DFT results

bare Ru(10-10) as against amorphous HfO2 with 6.7 × 10¹⁴ OH/cm², initial uptake of tetrakis(dimethylamido)hafnium with no inhibitor, precursor at 10 Pa
functional: transition-state theory on optB88-vdW//r²SCAN+rVV10 (no better than guessing on published processes)
remark: r2SCAN+rVV10 missed its lab check on sticking probabilities; first steps on ideal surfaces, not a film's selectivity; one patch of a glass that a learned potential made; this approach missed its lab check on selectivity; uptake on Ru(10-10) may be too high
log10 of the uptake selectivity for Ru(10-10) over HfO2 (ratio of rates) at 150 °C: 0.0
log10 of the uptake selectivity for Ru(10-10) over HfO2 (ratio of rates) at 250 °C: 0.0
log10 of the uptake selectivity for Ru(10-10) over HfO2 (ratio of rates) at 350 °C: 0.0